Formula, Space group, Theory, Density of states at the Fermi energy [per eV per atom]
In2Ti6C, "Fm-3m, #225", r²SCAN, 0.81
Y2MnC2, Pnma, r²SCAN, 0.25
AlZn2La8, "C2/m, #12", r²SCAN, 0.95
ZnFe4Y, "F-43m, #216", r²SCAN, 0.52
Cu3La2Ge5, "Ibam, #72", r²SCAN, 0.31
SrCaAu2Sb2, P-3m1, r²SCAN+rVV10, 0.038
ScZnLa2S5, "Cmc21, #36", r²SCAN, 0.20
Pr3AlN, Pm-3m, r²SCAN+rVV10, 0.36
Zn3RhNi, "Cmcm, #63", r²SCAN, 0.29
Sc2YP3, "Immm, #71", r²SCAN, 0.095
SnPuTl2Te4, "P2/m, #10", r²SCAN+rVV10, 0.54
LaCuGaAl2, Imm2, r²SCAN, 0.28